According to LC-ωPBE-D3(BJ)/SMD//B3LYP-D4, the aqueous cleavage of the Zn-O bond of Zn(OH)(H2O)2-OSn(OH)3 (a cluster model of an oxide of In, Ga, Zn or Sn, such as IGZO or ITO) by F⁻ (3 additional explicit H₂O, etchant at 1 mol L⁻¹, path starting with binding of the new group at the metal center) (remark: this method missed its lab check; includes the metal's uptake of water; the metal may hold too few waters; forms with a further bridge, which can be much lower, were left out) has a ΔG of the reactant complex vs. separated reactants (25 °C) of -76.9 kJ mol⁻¹ and a ΔG‡(TS1) vs. separated reactants (Zn–F formation, 25 °C) of -59.3 kJ mol⁻¹.
At the HSE06 level, chlorine on the oxygen site complexed with an oxygen vacancy defect in monoclinic zirconia (charge 0, spin 1/2, on the O site with 3 Zr at a mean 2.09 Å and the O site with 3 Zr at a mean 2.09 Å, about C1 symmetry, nucleus: Cl with 4 Zr at 2.42 to 3.11 Å and 2 O at 2.69 to 2.71 Å, part of the defect, 2.42 Å from the atom with the most spin) (remark: the isotropic part lacks core polarization; in a test radical the isotropic part was over 25% off the all-electron value) shows a smallest-magnitude principal value of the ³⁵Cl hyperfine tensor of 1.06 MHz, an intermediate-magnitude principal value of the ³⁵Cl hyperfine tensor of -3.14 MHz and a ³⁵Cl principal hyperfine coupling constant of largest magnitude of -4.37 MHz.
At the ωB97X-D3(BJ) level, gaseous MgCp(vinyl)⁻ (doublet, anion of: (cyclopentadienyl)(vinyl)magnesium) (remark: the ion is at best metastable) shows a Hirshfeld charge q(Mg) of 0.07 e, a Hirshfeld partial charge on the cyclopentadienyl (Cp) ligand of -0.56 e, a vinyl group Hirshfeld charge of -0.50 e, a Hirshfeld ρs(Mg) of 0.72, a Hirshfeld spin density on the cyclopentadienyl ligand of 0.17 and a net spin population on the vinyl moiety from Hirshfeld partitioning of 0.11.
According to rev-vdW-DF2, the transition-state structure for P diffusing into NbSi2(10-12) (Si termination) (1.0 P/nm², most stable surface site ↔ most stable subsurface site within the top 2.15 Å) (remark: the saddle leads to a state with a displaced host atom) has a signed vertical distance of P above the clean slab's top atoms of -1.41 angstrom, a minimum P–Si interatomic distance of 2.26 angstrom, a minimum P–Nb interatomic distance of 2.32 angstrom and a Bader charge on P of -1.24 e.
At the DD-r2SCAN level, interstitial oxygen in monoclinic gallium oxide (N↑ − N↓ equivalent to 1 μB at q = +1 and 0 μB at q = 0) shows a trap level Et − Ev (+/0) of 2.12 eV and a trap depth Ec − Et (+/0) of 3.43 eV.
According to finite-field PBEsol, those unreacted O-H bonds that were held in place (2 per cell) around the step O-H* + O-HfCl3* → (O)2HfCl2* + HCl (earlier: HfCl4 binds at O-H and loses Cl as HCl) on OH/H-terminated Si(100)-(2×1) (one of each per dimer, all OH on the same side of the dimer row) (1.2 nm² supercell) (remark: not checked against measurements; each bond is taken as a local mode) has a total IR intensity of their stretching modes before the reaction step (electric field normal to the surface) of 33 km/mol.
At the ωB97M-V/SMD//B3LYP-D4 with no outer waters level, the [Ru(C3H4N2)3(H2O)3]³⁺ complex in water (octahedral, doublet, ligand bound by 3 ring N, protonated at ring N ×3; ligand, in any protonation state: imidazole) shows an energy of the highest occupied molecular orbital of -9.423 eV, an orbital energy of the possibly diffuse LUMO of -1.742 eV, a ΔE_solv (continuum model) of -1531.0 kJ mol⁻¹ and an electric dipole moment μ (centre-of-mass origin) of 8.93 D.
According to ωB97M-V//r2SCAN+rVV10, aniline adsorbed on GaAs(100)-(2×2), ending in As dimers with one H each (coverage 0.78 per nm², intact) (remark: not checked against measurements) has an adsorption energy, defined as E(adsorbate/surface) − E(surface) − E(free adsorbate) of -0.64 eV.
According to ωB97M-V/SMD//B3LYP-D4 with 12 explicit outer waters, Hf(C6H4O2)(OH)(H2O)4⁺ (aq) (pentagonal bipyramidal, singlet, ligand bound by 2 phenolic O; ligand, in any protonation state: catecholate) has a total charge on the outer waters from IAO population analysis of 0.28 e.
At the HISS level, an interface-adjacent O vacancy for o-Hf0.5Zr0.5O2(100) on a-Al2O3 (d = 5.1 Å from interface 2 into a-Al2O3, local coordination 3 × Al) (remark: one site in one model; a metastable level in HSE06; a lower structure may be missing; the same calculation in HSE06 missed its lab check) shows a Fermi energy, from the orthorhombic Hf0.5Zr0.5O2 VBM, at which charge states +2 and +1 are equally stable of 4.09 eV.
At the HSE06+D3(BJ) level, W_Hf near the a-HfO2/monolayer WSe2 interface (d = 2.7 Å from interface 1 into a-HfO2, local coordination 7 × O) (remark: one site in one model; one charge is only metastable; the glass itself may hold the carrier; includes a wider rearrangement of the stack; not converged with the cell's size; this method missed its lab check) shows a trap level Et(0/-1) measured from EV of the WSe2 monolayer of 2.10 eV, a (0/-1) charge transition level relative to the monolayer WSe2 CBM, measured downward of -0.35 eV, a thermodynamic transition level ε(0/-1) relative to the valence band maximum of amorphous HfO2 of 4.45 eV, an Ec − E(0/-1), amorphous HfO2 of 1.11 eV, a trap level Et(-1/-2) measured from EV of the WSe2 monolayer of 2.16 eV and a (-1/-2) charge transition level relative to the monolayer WSe2 CBM, measured downward of -0.41 eV.
According to LAK on r2SCAN geometries, Zn-substituted AlSb (F-43m, 3.12% Zn occupancy on the Al site, 5.4×10²⁰ cm⁻³) (periodic doping, neutral charge state, lattice vectors held at pristine r2SCAN+rVV10 values, SOC off) (remark: not checked against measurements) has an EV − EF (undoped host with the same number of holes in jellium) of 0.180 eV.
At the PBEsol level, the band of the bend of OH bonded to Ga and In (one mode per cell) at the reacting site after the step O-H* + O-SiMe2(NMe2)* → (O)2SiMe2* + HNMe2 (earlier: SiMe2(NMe2)2 binds at O-H and loses NMe2 as HNMe2) on a-InGaZnO4 with 6.9 surface OH sites per nm² (1.2 nm² supercell) (remark: not checked against measurements; one small patch, and a learned potential made the glass; the product may have lower forms) shows an IR intensity per cell with the field normal to the surface of 3.1 km/mol.
At the PBE0-D3(BJ)/SMD//B3LYP-D4 with no outer waters level, the aqueous half-reaction [TiO2Cl(OH)]²⁻ + H2O + H⁺ + e⁻ ⇌ [TiCl(OH)4]²⁻ (remark: the same calculation in ωB97M-V/SMD missed its lab check; the method's mean absolute error on like measurements is 0.38 V) shows a standard-state reduction potential referenced to SHE of -0.26 V.
According to TASK, V_O near the a-La2O3/a-HfO2 interface (z = 0.4 Å into a-HfO2 (z = 0 at interface 2), bonding neighbors: 3 Hf, 1 La) (remark: one site in one model; the same calculation in HSE06 missed its lab check) has a thermodynamic transition level ε(0/-1) relative to the valence band maximum of amorphous La2O3 of 3.74 eV.
According to HISS, Mg on Ga's site with added H near the interface of Al2O3 on Al0.25Ga0.75N(0001) (3.5 Å deep in Al0.25Ga0.75N, interface 1, Ga-face (0001) Al0.25Ga0.75N/Al2O3) (remark: one site in one model; shallow levels aren't counted; its depth differs with its charge) has a charge state with the lowest formation energy at every Fermi level in the Al0.25Ga0.75N gap of 0.00 e.
At the PBE0-D3(BJ)/SMD//B3LYP-D4 level, NH3-assisted hydrolysis of the Si–N bond in the silicon nitride cluster model Si(NHSiH3)(OH)2-NHSiH3 in aqueous solution (3 extra explicit H2O, [etchant] = 1 M, associative pathway) (remark: this method missed its lab check; ωB97M-V's Si-N barriers are far below those from measured etch rates) shows a Gibbs free energy barrier at 25 °C (largest rise from the reactants or any preceding minimum) of 60.4 kJ mol⁻¹ and a log10(k_Eyring/s⁻¹) per bond at 25 °C with 1 mol/L etchant of 2.2.
According to LAK on r2SCAN geometries, an O atom (bonded to 4 In; 3.41 Å from the defect) at interstitial H (charge -1; as a hydroxyl; nearest metals In at 2.6 Å, In at 2.8 Å, In at 2.8 Å, In at 2.8 Å and In at 2.8 Å) in amorphous In-Zn mixed oxide with a molar In-to-Zn ratio of 5:1 (remark: such values missed their lab check; a learned potential made the glass; it may ionize in a larger cell; metals trap two of the electrons, and in HSE06 such forms are almost never as stable as charge +1; includes a lasting rearrangement of the glass) has a C_Q(¹⁷O) of 1.31 MHz.
At the B3LYP-D4/C-PCM level, the ScCl2(H2O)-OSc(OH)2(H2O) cluster model of Sc2O3 in the second intermediate state of scandium–oxygen bond scission by HF2⁻ in water (3 further explicit waters, etchant at 1 mol/L, a path on which the metal first binds the new group; at this point: with the bond whole and a new group other than water on the metal) shows a length of the Sc–O bond to the leaving group of 2.144 angstrom.
At the r2SCAN level, a single oxygen vacancy with 2 extra F near the amorphous HfO2/amorphous SiO2 heterointerface (model 2) (in the amorphous HfO2, 0.3 Å away from interface 1) (remark: one site in one model; not checked against measurements) shows a dissociation energy into 2 separate interstitial F atoms 5.5 Å into amorphous SiO2 (positive if bound), Fermi level at the conduction band minimum of amorphous HfO2 of 1.82 eV.
At the r2SCAN+rVV10 level, the etch step (*Ge)2GeF2 + HF(g) + H2O(g) → (*Ge)GeF3 + *GeH + H2O(g) (HF breaking the Ge-Ge back bond, with H2O as the proton's relay; once the site has reacted with 1 HF) on H-covered Ge(111) with one adatom bound to each topmost Ge (1.25 nm² supercell) shows a Δμz per cell (TS − initial surface, z pointing out of the surface) of 0.17 e Å, a net charge on the reacting F atom at the transition state from Hirshfeld population analysis of -0.22 e, a net charge on the reacting O atom at the transition state from Hirshfeld population analysis of -0.15 e and a change in outward dipole moment per cell after the reaction step and removal of any gaseous product, relative to the surface before the step of -0.16 e Å.
At the DD-PBE0 on HSE06 geometries level, lanthanum on the hafnium site complexed with lutetium on the hafnium site in monoclinic hafnium oxide (P2_1/c) (charge -1, spin 1/2, about C1 symmetry, nucleus: Hf with 7 O at 2.03 to 2.30 Å, 3.97 Å from the atom with the most spin) (remark: this charge is never the stable one) shows a Voronoi spin population of the atom of 0.006 electrons.
At the r2SCAN level, Y-substituted InAs (F-43m, 3.12% Y occupancy on the In site, 5.6×10²⁰ cm⁻³) (periodic doping, neutral charge state, lattice vectors held at pristine r2SCAN+rVV10 values, SOC off) (remark: not checked against measurements) shows a calculated host bandgap before doping of 0.128 eV and a calculated gap between occupied and unoccupied bands of the doped supercell at the sampled k-points of 0.282 eV.
According to r2SCAN, an O atom (bonded to 2 In and 2 Zn; 4.00 Å from the defect) at two interstitial H from a split H2 (charge 0; as one H on metal and a hydroxyl; the metals nearest to either H are Zn at 1.6 Å, Zn at 1.9 Å, Ga at 2.3 Å, Zn at 2.5 Å and In at 2.7 Å) in a-InGaZnO (In:Ga:Zn = 3:1:2) (remark: not checked against measurements; a learned potential made the glass; includes a lasting rearrangement of the glass; with the core hole its sign may differ) has an O 1s binding energy shift without final-state effects, relative to the O average in the defect-free film of 0.74 eV and an O 1s binding energy shift without final-state effects, relative to the same atom in the absence of the defect of 0.22 eV.
According to r2SCAN, Ru migration by the vacancy mechanism in TiSi (Pnma) (on Ti's site, paired with a vacancy of Ti, axes b < c < a) has a Bader charge of Ru in the lowest-energy configuration of -0.58 e, a local magnetic moment on Ru in the most stable configuration of 0 Bohr magnetons, a ground-state relaxation volume of -6.5 Å3 and a minimum Ru-Si distance in the ground state of 2.47 angstrom.
According to r2SCAN+rVV10 with HSE06 band edges, an aluminum interstitial in ordered Mg0.75Cd0.25Te (P-43m) (chemically ordered alloy) (remark: a lower state may be missing; an unsure finite-size correction; such peaks were too low in GaN) has an Eem (radiative e⁻ capture, initial charge +3) of 1.12 eV.
According to r2SCAN+rVV10, tetragonal (P42/nmc) Hf0.5Zr0.5O2 with N on 3.12% of the anion sites and F on 3.12% of the anion sites (stress-free, one quasi-random Hf16Zr16O60N2F2 cell) (remark: the tetragonal cell is distorted, and is tetragonal only on average) has a volume per cation of 33.64 Å3.
At the ωB97M-V on a saddle from the learned potential OrbMol-v2 level, the gas-phase reaction CoCp(CO) + Si(OH)3(Si(OH)3) → Co(Si(OH)3)2Cp(CO) (second reactant: a molecular model of an oxygen vacancy, which is an Si-Si bond; surface modeled: silica) (remark: not checked against measurements; DFT didn't confirm this saddle) shows a ZPE-uncorrected energy of TS 2 of 2 relative to separated reactants, triplet path of -31.2 kJ mol⁻¹.
According to r2SCAN, a single S atom inserted into amorphous Ti42Si8N50 (in one cell, at the highest saddle of the easiest endless path, with nearby atoms Ti 2.36, Ti 2.54, N 2.55, Ti 2.56, N 2.64, Ti 2.67, Ti 2.74, Ti 2.98 Å away, without zero-point energy) (remark: not checked against measurements; for H in metallic glasses such barriers are mostly above the measured ones; a learned potential made the glass) has an activation energy for permeation per atom relative to triplet S2 gas of 2.24 eV.
According to LAK ΔSCF on r2SCAN geometries, a Ga atom (with a share of the trapped electrons; neighbours O at 1.84, 1.95 and 2.07 Å; nearest metal Ga at 2.64 Å; 1.54 Å from the defect) at an O vacancy (charge 0; the missing O was bonded to 3 Ga; nearest metals Ga at 1.4 Å, Ga at 1.5 Å, Ga at 2.8 Å, Ga at 3.4 Å and Ga at 3.6 Å) in amorphous Ga-Zn mixed oxide with a molar Ga-to-Zn ratio of 2:1 (remark: not checked against measurements; a learned potential made the glass; includes a lasting rearrangement of the glass) has a Ga 2p core-level shift (CLS) from the mean Ga binding energy in the pristine film of -0.40 eV.
According to LAK on r2SCAN geometries, an In atom (bonded to 5 O; 3.88 Å from the defect) at an O vacancy with one H 4.1 Å away (charge -1; as H on metal; the missing O was bonded to 1 In and 3 Zn; the metals nearest to the vacant site are In at 1.4 Å, Zn at 1.8 Å, Zn at 2.1 Å, Zn at 2.7 Å and Zn at 3.3 Å) in amorphous In-Zn mixed oxide with a molar In-to-Zn ratio of 1:3 (remark: such values missed their lab check, which had only other elements; a learned potential made the glass; it may ionize in a larger cell; metals trap two of the electrons, and in HSE06 such forms are almost never as stable as charge +1) has a C_Q (e²qQ/h) of ¹¹⁵In of -218 MHz.
According to r2SCAN on HSE06 geometries, silicon on the boron site complexed with a boron vacancy defect in zinc blende boron nitride (charge +1, spin 3/2, about Cs symmetry, nucleus: B with 4 N at 1.53 to 1.58 Å, 3.09 Å from the atom with the most spin, mean of 2 alike) has a CQ(¹¹B) of 0.31 MHz and a Voronoi spin population of the atom of -0.009 electrons.